Computed values

| Compound | Space group | Case | Theory | Largest local spin magnetic moment μ_spin [μ_B] |
|---|---|---|---|---|
| NaNiO2 | P21/c | (010) surface, 9.0 Å film | r2SCAN+rVV10 | 1.455 |